Calculated properties

When neutral Va_Ga in Hf4ZnGaN2 [P-6m2] (32-atom host supercell) is calculated with HSE12s, the mean density of states in a window of roughly ±0.4 eV centred on EF is 0.355 states/eV per atom.
When a thin film exposing the (111) face of titanium trialuminide (TiAl3) (about 9 Å thick, with rhodium in place of the outermost aluminum) is calculated with LDA (VWN), the mean density of states in a window of roughly ±0.2 eV centred on EF is 0.798 states/eV per atom.
When TiFeIrGa [F-43m] is calculated with DFT (LDA) (remark: doubtful: it includes the strain energy of another functional's geometry), the E_form is -0.68 eV atom⁻¹.
When YAuCuIn (110) [F-43m] (9.5 Å thick film) is calculated with DFT-HSE06, the mean density of states in a window of roughly ±0.2 eV centred on EF is 0.464 states/eV per atom.
We ran DFT-HSE06 on Ga2Sn2Bi (100) [P4/mbm] (8.6 Å thick film) (remark: doubtful: it includes the strain energy of another functional's geometry) and found that its γ_surf is 0.38 J/m^2.
When Ag2AlF5 (100) [Immm] (9.2 Å thick film) is calculated with PET-MAD-S 1.6 (machine-learned potential), the γ_surf is 0.68 J/m^2.
When neutral Va_Sr (site 2 of 2) in NaSr2LaS4 [P2/m] (32-atom supercell, referenced to the pure elements) is calculated with DFT-r2SCAN, the E_form is 7.85 eV.
When Tl_Cd (site 3 of 5) in Cd5ZnS5Te [P3m1] (1 in every 20 substituted) is calculated with DFT-r2SCAN, the unit-cell parameter a is 4.184 Å, the c is 20.69 Å, the average distance from the impurity site to the 4 nearest atoms is 2.718 Å and the change in cell volume per atom is 1.022 %.
We ran r2SCAN+rVV10 on C_O in zircon-type ZrSiO4 (1 in every 24 substituted) and found that its total spin moment per cell is 2 μB and its largest local magnetic moment (spin contribution) is 0.913 μB.
When HfTiO4 [Pnc2] is calculated with DFT-HSE06, the unit-cell parameter a is 5.018 Å, the b is 4.759 Å and the c is 5.646 Å.
When neutral Va_Ga (site 2 of 3) in InGa2As3 [Pmm2] (24-atom host supercell) is calculated with DFT-r2SCAN, the average nearest-neighbor outward relaxation at the defect site is -0.273 Å and the greatest distance moved by any host atom is 0.454 Å.
We ran DFT-r2SCAN on Ni_Pt in La2Pt2Pd4B [I4/mmm] (1 in every 8 substituted) and found that its ΔE_sub is 1.44 eV.
We ran PET-MAD-S 1.6 (machine-learned potential) on IrSbTe [P213] and found that its E_form is -0.48 eV atom⁻¹.
We ran DFT-HSE06 on carborundum (SiC) [Amm2] (remark: doubtful: it includes the strain energy of another functional's geometry) and found that its E_form is 0.16 eV atom⁻¹. In experiments on SiC (cubic, F-43m), the formation enthalpy is -66.9 kJ/mol, or -0.347 eV/atom (298 K).
We ran r2SCAN+SOC on Li_Pd in TaPd [P4/nmm] (1 in every 16 substituted) and found that its ΔE_sub is 1.39 eV.
We ran DFT-HSE06 on Ga substituting for Zn in BaIrNiZn [R3m] (1 in 8) and found that its mean density of states in a window of roughly ±0.4 eV centred on EF is 0.415 states/eV per atom.